Calculated properties

compound  symmetry  system  theory  remark  surface energy [J/m2]
Ta₃GdO₉(101)  No. 62  -  r2SCAN  perhaps lowered by a distortion  1.14
Mo₄UNa₆O₁₈(001)  No. 2  -  r2SCAN  -  0.24
BaAl2Ge2  Pnma  (100) surface  r2SCAN  -  0.83
AlB2-type Ni₂Th(101̄2)  -  no spin  r2SCAN  -  1.54
TaTe4  P4/mcc  (210) surface  r2SCAN  -  0.14
NbAgCs₂S₄(012)  No. 70  -  r²SCAN+rVV10  -  0.26
Cu₃O₂(011̄2)  No. 166  -  r2SCAN  -  0.45
GaHg₂CuSe₄(101)  No. 121  -  r²SCAN+rVV10  -  0.41
La3CuGeSe7  P63  (10-11) surface  r2SCAN  -  0.63
Pt₅YSi(001)  No. 123  -  r2SCAN  -  1.83
W₇Sn₈AuO₃₂(110)  No. 1  -  r2SCAN  -  0.35
BiAlTeO6  P312  (10-11) surface  r2SCAN  may be polar  1.17